Ca6La3AlGa2N3 (space group C2/m)
functional: r2SCAN meta-GGA
incompressibility: 58 GPa

ordered GaP$_{0.5}$Sb$_{0.5}$(11$\bar{2}$0) surface (space group P3m1), 6.1 Å slab
functional: DFT-LDA
ionization energy: 5.24 eV

barium strontium copper oxide BaSrCu$_6$O$_8$ (space group Immm)
functional: MACE-MPA-0 (machine-learned potential)
formation energy: -1.24 eV per atom

BeCN$_2$ (space group I$\bar{4}$m2)
functional: WC
calculated minimum vertical band gap: 4.194 eV

ordered Sr$_{0.8}$Ca$_{0.2}$S(100) surface (space group I4/mmm), 6.3 Å slab
functional: mBEEF
conduction band minimum below the vacuum level: 2.35 eV

wolframite-type nickel(II) molybdate, substitutional Sb on the Ni site, 1/4 substitution
functional: TASK
total spin magnetic moment of the cell: 4.999 μ_B
largest single-site spin moment (m$_{max}$): 1.620 μ_B

calcium zinc phosphide Ca$_2$Zn$_2$P$_3$ (space group P$\bar{1}$), substitutional O on the P site (next to 3 Ca and 4 Zn), 1/12 substitution
functional: DFT (PBEsol)
remark: doubtful
total spin magnetic moment of the cell: 0.336 μ_B
largest single-site spin moment (m$_{max}$): 0.025 μ_B

intermetallic V$_3$Al(110) surface (space group P4/mmm), 8.6 Å slab
functional: DFT-LDA
density of states within about 0.2 eV of the Fermi energy: 1.097 states/eV per atom

CaSnO3 (space group R-3), Pt substituting for Ca, 1 in 6
functional: r2SCAN meta-GGA
total spin magnetic moment of the cell: 2 μ_B
largest single-site spin moment (m$_{max}$): 1.325 μ_B

intermetallic Sc$_2$Pd (space group Fd$\bar{3}$m), substitutional Ag on the Pd site, 1/8 substitution
functional: SOGGA
remark: doubtful: the moment doesn't fit the electron count, so bands are partly filled on this k-mesh
total spin magnetic moment of the cell: 0.663 μ_B
largest single-site spin moment (m$_{max}$): 0.041 μ_B

RhNi4 (space group I4/m), (110) surface, 11.9 Å film
functional: HSE06 hybrid DFT
remark: doubtful: it includes the strain energy of another functional's geometry
surface energy per unit area: 1.62 J/m²

TaW$_3$S$_5$Se$_3$ (space group Pm), substitutional Mo on the W site (next to 2 S and 4 Se), 1/6 substitution
functional: rVV10
energy of substitution: -0.34 eV

intermetallic Au$_5$Sn$_4$(001) surface (space group I4/m), 8.1 Å slab
functional: WC
remark: doubtful
density of states within about 0.2 eV of the Fermi energy: 0.401 states/eV per atom

WMoS$_3$Se (space group P2/m), two-dimensional (2D) nanosheet, 2-layer slab
functional: TM
conduction band minimum below the vacuum level: 4.28 eV

barium rhodium phosphide BaRh$_2$P$_2$ (space group I4/mmm)
functional: vdW-DF3-opt1
density of states within about 0.4 eV of the Fermi energy: 0.678 states/eV per atom

ytterbium copper antimonide YbCuSb$_2$ (space group P4/nmm)
functional: HSE06 hybrid DFT
calculated band gap E$_g$: 0.00 eV

Y$_6$PSe$_3$S$_2$ (space group C2/m), neutral N interstitial, 36-atom supercell, referenced to the pure elements
functional: OFR2
remark: doubtful: it includes the strain energy of another functional's geometry
formation enthalpy: -0.75 eV

intermetallic ZrTa$_2$ (space group P6$_3$/mmc)
functional: EAM (force field)
isotropic shear modulus μ (Hill approximation): 44.49 GPa
E$_{VRH}$: 120.9 GPa
elastic tensor component C$_{11}$: 210.0 GPa
elastic tensor component C$_{12}$: 111.1 GPa
elastic tensor component C$_{13}$: 107.9 GPa
elastic tensor component C$_{33}$: 206.1 GPa

trivanadium tetrasulfide (V$_3$S$_4$) (space group P6$_3$/m), substitutional Mn on the vanadium site, 1/12 substitution
functional: r2SCAN meta-GGA
remark: doubtful: the cells may be in different spin or electronic states, so their differences needn't come from the stated change
energy of substitution: -1.32 eV

intermetallic LaPt$_2$Zn$_4$ (space group P4$_2$/mnm)
functional: WC
remark: doubtful: it includes the strain energy of another functional's geometry
formation energy: -0.64 eV per atom

intermetallic ZrIr$_2$In (space group P4/mmm), substitutional Hf on the Zr site, 1/8 substitution
functional: r2SCAN meta-GGA
energy of substitution: -0.11 eV

TaPt$_3$S$_4$Se$_4$ (space group P3m1), neutral Se vacancy (site 4 of 4), 36-atom supercell, referenced to the pure elements
functional: HSE06+D3(BJ)
remark: doubtful: it includes the strain energy of another functional's geometry
formation enthalpy: 2.43 eV

intermetallic Mg$_3$YZn$_3$ (space group P6$_3$/m), neutral Y vacancy, 28-atom supercell, referenced to the pure elements
functional: PET-OMat-S (machine-learned potential)
formation enthalpy: 1.86 eV

LiSrBi (space group Pnma), neutral Bi vacancy, 24-atom cell
functional: AM05
remark: doubtful: the moment doesn't fit the electron count, so bands are partly filled on this k-mesh
total spin magnetic moment of the cell: 0.803 μ_B
largest single-site spin moment (m$_{max}$): 0.089 μ_B

SiO2 (space group Pmma), F substituting for O (site 2 of 4), 1 in 24
functional: r²SCAN+D4
remark: doubtful: the cell's symmetry or starting geometry may have kept it from a lower structure
calculated largest gap near E$_F$: 2.990 eV
calculated highest occupied to lowest unoccupied eigenvalue gap: 2.064 eV
measured: undoped SiO2 (phase not stated): band gap 9.0 eV (300 K)

yttrium cadmium germanide Y$_2$CdGe$_2$ (space group P4/mbm), substitutional Zn on the Cd site, 1/6 substitution
functional: r2SCAN meta-GGA
density of states within about 0.4 eV of the Fermi energy: 0.271 states/eV per atom

intermetallic Au$_3$Bi$_3$In$_2$ (space group Pmmm)
functional: HISS
remark: doubtful: it relaxed to a cell whose proportions differ from the given one's by over 8%
volume: 24.2 Å3/atom

intermetallic PtZn$_3$, (100)-oriented slab, around 8 Å in thickness
functional: TM
remark: doubtful
workfunction: 4.53 eV

intermetallic MgRh$_2$Al (space group Fm$\bar{3}$m), neutral C interstitial, 32-atom supercell
functional: HSE06 hybrid DFT
density of states within about 0.4 eV of the Fermi energy: 0.206 states/eV per atom

CuGePSe(11$\bar{2}$0) surface (space group R3m), 9.6 Å slab
functional: r2SCAN meta-GGA
surface energy per unit area: 0.58 J/m²

UB2O6 (space group C2), sheet, 3 layers
functional: HSE06+D3(BJ)
calculated band gap E$_g$: 4.72 eV

platinum telluride Pt$_2$Te$_3$ (space group R$\bar{3}$m), substitutional S on the Te site (site 1 of 3), 4.17% S substitution
functional: HSE06 hybrid DFT
density of states within about 0.4 eV of the Fermi energy: 0.234 states/eV per atom